Calculations on an O atom (bonded to 4 In at 2.16 to 2.30 Å) in amorphous ternary oxide containing indium and gallium in a mole ratio of 2 to 1 (defect-free, quenched sample 6) with HSE06 on r²SCAN geometries (remark: such values missed their lab check; a learned potential made the glass) yield a quadrupole coupling C_Q of ¹⁷O of 4.59 MHz. Calculations on an O atom (bonded to 1 In, 1 Ga and 1 Zn; 3.83 Å from the defect) at an O vacancy (charge 0; the missing O was bonded to 2 In and 1 Ga; nearest metals Ga at 1.5 Å, In at 1.7 Å, In at 2.5 Å, Ga at 2.8 Å and Zn at 3.1 Å) in non-crystalline In–Ga–Zn oxide with [In]:[Ga]:[Zn] = 2:3:1 with DFT (r2SCAN) (remark: such values missed their lab check; a learned potential made the glass) yield a quadrupole coupling C_Q of ¹⁷O of -5.36 MHz and a field-gradient asymmetry η of 0.84. With LAK on r²SCAN geometries, we obtain for an O atom (bonded to 1 Ga and 2 Zn; 3.41 Å from the defect) at interstitial H (charge +1; as a hydroxyl; nearest metals Zn at 2.6 Å, In at 2.7 Å, In at 3.0 Å, In at 3.0 Å and In at 3.0 Å) in non-crystalline In–Ga–Zn oxide with [In]:[Ga]:[Zn] = 2:1:1 (remark: such values missed their lab check; a learned potential made the glass; includes a lasting rearrangement of the glass) a quadrupole coupling C_Q of ¹⁷O of 4.93 MHz. With HSE06 on r²SCAN geometries, we obtain for an O atom (bonded to 2 In and 2 Zn; 2.60 Å from the defect) at interstitial H (charge -1; as H on metal; nearest metals Zn at 1.7 Å, In at 2.0 Å, Zn at 2.5 Å, Zn at 3.2 Å and In at 3.3 Å) in amorphous ternary oxide containing indium and zinc in a mole ratio of 5 to 1 (remark: such values missed their lab check; a learned potential made the glass; usually not the lowest form at this charge) a quadrupole coupling C_Q of ¹⁷O of -1.46 MHz. Calculations on an O atom (neighbours Ga at 1.84 Å (which has 4 O), Zn at 2.00 Å (4 O), Zn at 2.05 Å (4 O), In at 2.37 Å (4 O); 2.57 Å from the defect) at an O vacancy with one H 3.0 Å away (charge -1; as H on metal; the missing O was bonded to 1 In and 2 Zn; the metals nearest to the vacant site are In at 1.5 Å, Zn at 1.7 Å, Zn at 2.6 Å, Ga at 3.1 Å and Zn at 3.1 Å) in amorphous In-Ga-Zn oxide (In:Ga:Zn = 1:1:4) with DFT (r2SCAN) (remark: such values missed their lab check; a learned potential made the glass; metals trap two of the electrons, and in HSE06 such forms are almost never as stable as charge +1) yield a quadrupole coupling C_Q of ¹⁷O of -2.94 MHz and a field-gradient asymmetry η of 0.62. Calculations on an O atom (bonded to 3 In; 2.27 Å from the defect) at interstitial H (charge -1; as a hydroxyl; nearest metals In at 2.5 Å, In at 2.7 Å, In at 2.9 Å, In at 2.9 Å and In at 3.1 Å) in am-In$_2$O$_3$ with HSE06 on r²SCAN geometries (remark: such values missed their lab check; a learned potential made the glass; the structure isn't a minimum in HSE06; it may ionize in a larger cell; metals trap two of the electrons, and in HSE06 such forms are almost never as stable as charge +1) yield a quadrupole coupling C_Q of ¹⁷O of 5.27 MHz. Calculations on an O atom (bonded to 2 In and 2 Zn at 2.01 to 2.20 Å) in amorphous ternary oxide containing indium and zinc in a mole ratio of 2 to 1 (defect-free, quenched sample 5) with HSE06 on r²SCAN geometries (remark: such values missed their lab check; a learned potential made the glass) yield a quadrupole coupling C_Q of ¹⁷O of 1.22 MHz. With LAK on r²SCAN geometries, we obtain for an O atom (neighbours Zn at 1.99 Å (which has 4 O), Zn at 2.00 Å (4 O), In at 2.09 Å (4 O), In at 2.23 Å (5 O); 2.73 Å from the defect) at interstitial H (charge -1; as H on metal; nearest metals In at 1.8 Å, Zn at 2.7 Å, In at 2.8 Å, Zn at 2.9 Å and Zn at 2.9 Å) in amorphous ternary oxide containing indium and zinc in a mole ratio of 1 to 5 (remark: such values missed their lab check; a learned potential made the glass; usually not the lowest form at this charge; includes a lasting rearrangement of the glass) a quadrupole coupling C_Q of ¹⁷O of 2.96 MHz and a field-gradient asymmetry η of 0.42.